Calculated properties

formula & symmetry & case & theory & result \\
\hline
tetragonal NbPt & P4/mmm, no. 123 & - & DFT-HSE06 & elastic constant C13 167.3 GPa; elastic constant C33 458.8 GPa; elastic constant C44 167.9 GPa; Poisson's ratio (Hill average) 0.275; longitudinal speed of sound in a polycrystal 5.396 km/s; transverse speed of sound in a polycrystal 3.006 km/s \\
cubic Sc4O & Pm-3m, no. 221 & - & MACE-MPA-0 (machine-learned potential) & volume 19 Å³ per atom \\
YIrAl2 & Cmcm & - & DFT-HSE06 & formation energy -1.0 eV per atom \\
rhombohedral RbInO2 & R-3m, no. 166 & +3% axial strain in the [0001] direction & DFT-PBEsol & volume 16 Å³ per atom \\